Computed values

* NaFeCrF6 (P321): r²SCAN+U average net Bader charge per Na atom 0.91 e, average net Bader charge per Fe atom 1.62 e, average net Bader charge per Cr atom 2.06 e, average net Bader charge per F atom -0.76 e
* Nb2Ni3Rh3 (Pmmm): r²SCAN imaginary dielectric function ε2 (interband only) at 0.5 eV 28, imaginary dielectric function ε2 (interband only) at 0.75 eV 28, imaginary dielectric function ε2 (interband only) at 1 eV 42, imaginary dielectric function ε2 (interband only) at 1.25 eV 44, imaginary dielectric function ε2 (interband only) at 1.5 eV 46, imaginary dielectric function ε2 (interband only) at 2 eV 49
* Dy3NiSi2 (Pnma): r²SCAN zz component of the Ni electric-field-gradient tensor in its principal axis system 7.88 ×10²¹ V/m², electric field gradient asymmetry η at the nickel nucleus 0.45, magnitude of the Ni quadrupole coupling constant 30.9 MHz, Ni NQR frequency ν_NQR (highest line) 16.0 MHz
* Br4PuSr (R-3m): r²SCAN+rVV10 distance to the convex hull 20 meV atom⁻¹, cohesion energy 4.03 eV/atom, ρ_calc 5.58 g/cm³, formation energy per atom including spin-orbit coupling -2.033 eV/atom
* Cr2GaMo (Ama2): r²SCAN Mo 4d partial density of states at the Fermi level per eV per Mo atom 0.53, Cr 3d partial density of states at the Fermi level per eV per Cr atom 0.53, Ga 4s partial density of states at the Fermi level per eV per Ga atom 0.015, Ga 4p partial density of states at the Fermi level per eV per Ga atom 0.15
* Al3Pt2Rh (P4/mmm): r²SCAN zz component of the Rh electric-field-gradient tensor in its principal axis system 4.44 ×10²¹ V/m², electric field gradient asymmetry η at the rhodium nucleus 0.00
* IrRuYZr (F-43m): r²SCAN Fermi-level density of states 0.32 per eV per atom
* Al2GaO6V (R3): r²SCAN+U B/G 2.05, longitudinal sound velocity 8.98 km/s, S-wave velocity VS 4.88 km/s, Debye-averaged speed of sound 5.45 km/s, characteristic Debye temperature Θ 774 K, minimum lattice thermal conductivity κ_min 2.4 W/(m·K)